Calculated properties

TiPd₅Ag₂ (space group I4/mmm, #139) by r²SCAN => Ti 3d partial density of states at the Fermi level per eV per Ti atom 1.10, Pd 4d partial density of states at the Fermi level per eV per Pd atom 0.17, Ag 4d partial density of states at the Fermi level per eV per Ag atom 0.061